1. O'3-NiNaO2 in C2/m, no. 12, temperature: 300: r2SCAN+U (remark: without scattering by spins) lattice thermal conductivity in its best direction at 300 K by the Boltzmann equation in r2SCAN+U 29.65 W/(m K), mean lattice thermal conductivity with one isotope of each element at 300 K by the Boltzmann equation in r2SCAN+U 17.33 W/(m K), lattice thermal conductivity along a at 300 K by the Boltzmann equation in r2SCAN+U 13.12 W/(m K), lattice thermal conductivity along b at 300 K by the Boltzmann equation in r2SCAN+U 29.65 W/(m K), lattice thermal conductivity along c at 300 K by the Boltzmann equation in r2SCAN+U 8.58 W/(m K)
2. CuLuO2 in R-3m, no. 166, temperature: 300: r2SCAN+U lattice thermal conductivity in its best direction at 300 K by the Boltzmann equation in r2SCAN+U 24.94 W/(m K), mean lattice thermal conductivity with one isotope of each element at 300 K by the Boltzmann equation in r2SCAN+U 22.35 W/(m K), share of the heat-carrying phonons' scattering that is by four-phonon collisions at 300 K by the Boltzmann equation in r2SCAN+U 13.0 %, free path beyond which half of the heat is carried at 300 K by the Boltzmann equation in r2SCAN+U 183.0 nm, lattice thermal conductivity along a at 300 K by the Boltzmann equation in r2SCAN+U 20.71 W/(m K), lattice thermal conductivity along b at 300 K by the Boltzmann equation in r2SCAN+U 20.71 W/(m K)
3. VTiO3 in R-3, no. 148, temperature: 300: r2SCAN+U (remark: without scattering by spins) lattice thermal conductivity in its best direction at 300 K by the Boltzmann equation in r2SCAN+U 17.47 W/(m K), mean lattice thermal conductivity with one isotope of each element at 300 K by the Boltzmann equation in r2SCAN+U 15.88 W/(m K), lattice thermal conductivity along a at 300 K by the Boltzmann equation in r2SCAN+U 14.98 W/(m K), lattice thermal conductivity along b at 300 K by the Boltzmann equation in r2SCAN+U 14.98 W/(m K), lattice thermal conductivity along c at 300 K by the Boltzmann equation in r2SCAN+U 17.47 W/(m K)
4. NiFe2O4 in P4122, temperature: 300: r2SCAN+U (remark: without scattering by spins) lattice thermal conductivity in its best direction at 300 K by the Boltzmann equation in r2SCAN+U 28.34 W/(m K), mean lattice thermal conductivity with one isotope of each element at 300 K by the Boltzmann equation in r2SCAN+U 27.22 W/(m K), lattice thermal conductivity along a at 300 K by the Boltzmann equation in r2SCAN+U 26.29 W/(m K), lattice thermal conductivity along b at 300 K by the Boltzmann equation in r2SCAN+U 26.29 W/(m K), lattice thermal conductivity along c at 300 K by the Boltzmann equation in r2SCAN+U 28.34 W/(m K) [experiment: NiFe2O4 (inverse spinel, Fd-3m): thermal conductivity 3.8 W/(m K) (298 K, approximate value)]
5. MoLaO3 in Pnma, no. 62, temperature: 300: r2SCAN+U (remark: without scattering by spins) lattice thermal conductivity in its best direction at 300 K by the Boltzmann equation in r2SCAN+U 5.43 W/(m K), mean lattice thermal conductivity with one isotope of each element at 300 K by the Boltzmann equation in r2SCAN+U 5.31 W/(m K), lattice thermal conductivity along a at 300 K by the Boltzmann equation in r2SCAN+U 5.30 W/(m K), lattice thermal conductivity along b at 300 K by the Boltzmann equation in r2SCAN+U 5.05 W/(m K), lattice thermal conductivity along c at 300 K by the Boltzmann equation in r2SCAN+U 5.43 W/(m K)
6. popovite (Cu5O10As2), temperature: 300: r2SCAN+U (remark: without scattering by spins) lattice thermal conductivity in its best direction at 300 K by the Boltzmann equation in r2SCAN+U 3.66 W/(m K), mean lattice thermal conductivity with one isotope of each element at 300 K by the Boltzmann equation in r2SCAN+U 2.46 W/(m K), lattice thermal conductivity along a at 300 K by the Boltzmann equation in r2SCAN+U 1.73 W/(m K), lattice thermal conductivity along b at 300 K by the Boltzmann equation in r2SCAN+U 2.68 W/(m K), lattice thermal conductivity along c at 300 K by the Boltzmann equation in r2SCAN+U 2.34 W/(m K)
7. MgBr2 in P-3m1, no. 164, temperature: 300: r2SCAN+U+rVV10 lattice thermal conductivity in its best direction at 300 K by the Boltzmann equation in r2SCAN+U 6.20 W/(m K), mean lattice thermal conductivity with one isotope of each element at 300 K by the Boltzmann equation in r2SCAN+U 4.49 W/(m K), share of the heat-carrying phonons' scattering that is by four-phonon collisions at 300 K by the Boltzmann equation in r2SCAN+U 9.2 %, free path beyond which half of the heat is carried at 300 K by the Boltzmann equation in r2SCAN+U 17.3 nm, lattice thermal conductivity along a at 300 K by the Boltzmann equation in r2SCAN+U 6.20 W/(m K), lattice thermal conductivity along b at 300 K by the Boltzmann equation in r2SCAN+U 6.20 W/(m K)
8. CuNiMnO4 in P4322, temperature: 300, grain: 20: r2SCAN+U (remark: without scattering by spins) lattice thermal conductivity in its best direction at 300 K by the Boltzmann equation in r2SCAN+U 7.55 W/(m K), mean lattice thermal conductivity with one isotope of each element at 300 K by the Boltzmann equation in r2SCAN+U 5.64 W/(m K), lattice thermal conductivity along a at 300 K by the Boltzmann equation in r2SCAN+U 4.60 W/(m K), lattice thermal conductivity along b at 300 K by the Boltzmann equation in r2SCAN+U 4.60 W/(m K), lattice thermal conductivity along c at 300 K by the Boltzmann equation in r2SCAN+U 7.55 W/(m K)
9. Mn2Ge3O8 in P4332, no. 212, temperature: 300: r2SCAN+U (remark: without scattering by spins) lattice thermal conductivity in its best direction at 300 K by the Boltzmann equation in r2SCAN+U 7.34 W/(m K), mean lattice thermal conductivity with one isotope of each element at 300 K by the Boltzmann equation in r2SCAN+U 7.38 W/(m K), lattice thermal conductivity along a at 300 K by the Boltzmann equation in r2SCAN+U 7.34 W/(m K), lattice thermal conductivity along b at 300 K by the Boltzmann equation in r2SCAN+U 7.34 W/(m K), lattice thermal conductivity along c at 300 K by the Boltzmann equation in r2SCAN+U 7.34 W/(m K)
10. VMg2O3 in Immm, no. 71, temperature: 300: r2SCAN+U (remark: without scattering by spins) lattice thermal conductivity in its best direction at 300 K by the Boltzmann equation in r2SCAN+U 38.71 W/(m K), mean lattice thermal conductivity with one isotope of each element at 300 K by the Boltzmann equation in r2SCAN+U 36.17 W/(m K), lattice thermal conductivity along a at 300 K by the Boltzmann equation in r2SCAN+U 38.71 W/(m K), lattice thermal conductivity along b at 300 K by the Boltzmann equation in r2SCAN+U 33.57 W/(m K), lattice thermal conductivity along c at 300 K by the Boltzmann equation in r2SCAN+U 30.76 W/(m K)